DFT results

Compound & Space group & Theory & Calculated electronic band gap [eV] \\
\hline
Ba$_{3}$SrTa$_{2}$O$_{9}$ & P$\bar{3}$m1 & LDA & 3.38 \\